First-principles data

We ran HSE06 on C8H6Br2O (space group P212121) and found that its calculated direct gap Eg^dir is 4.12 eV and its calculated Eg (with SOC) is 4.11 eV.